Computed values

r2SCAN+rVV10 predicts that ordered Al2Ge0.5Si0.5Te [#121] has a net magnetic moment μ of 0.00 μ_B/atom.

r2SCANh predicts that ordered Mg0.5Zn0.5In2GeN4 [#7] has a net magnetic moment μ of 0.00 μ_B/atom.

r2SCAN gives LuPO4 [P6222] a net magnetic moment μ of 0.00 μ_B/atom.

r2SCAN predicts that Al8BeZn3O16 [#186] has a net magnetic moment μ of 0.00 μ_B/atom.

r2SCAN+D4 predicts that LiSe [P63/mmc] has a net magnetic moment μ of 0.00 μ_B/atom.

r2SCAN+rVV10 predicts that BiIn2Te [#123] has a net magnetic moment μ of 0.00 μ_B/atom.

r2SCAN predicts that Be2SeS [P-4m2] has a net magnetic moment μ of 0.00 μ_B/atom.

HSE06 gives Mg8Se2S13 [#146] a net magnetic moment μ of 0.00 μ_B/atom.

r2SCAN gives Rh7Os8Li6 [#164] (remark: the magnetic order is undecided) a net magnetic moment μ of 0.02 μ_B/atom.

r2SCAN predicts that SnInTa4B4 [#187] has a net magnetic moment μ of 0.00 μ_B/atom.

r2SCAN+rVV10 predicts that ZnLiNaGeSe4 [#82] has a net magnetic moment μ of 0.00 μ_B/atom.

HSE06+D3 gives uzonite (tetraarsenic pentasulfide) a net magnetic moment μ of 0.00 μ_B/atom.